Task: estimate the PBE result for monoclinic gallium(III) sulfide (Cc).
Answer: calculated widest DOS gap near the Fermi level EF 1.675 eV and calculated occupied-unoccupied gap 1.675 eV
In the lab, Ga2S3 (Cc) shows a band gap of 3.2 eV.

Q: What does PBEsol give for B6P5As (Cm)?
A: The calculated widest DOS gap near the Fermi level EF is 1.039 eV and the calculated occupied-unoccupied gap is 1.039 eV.

Q: What does PBEsol give for B substituting for Si in Si3C5 (P-43m) (1 in 12)?
A: The calculated widest DOS gap near the Fermi level EF is 1.254 eV and the calculated occupied-unoccupied gap is 0.000 eV.

Task: estimate the PBEsol result for a neutral Li-site vacancy in LiAgO (P-42m) (24-atom host supercell).
Answer: calculated widest DOS gap near the Fermi level EF 0.852 eV and calculated occupied-unoccupied gap 0.000 eV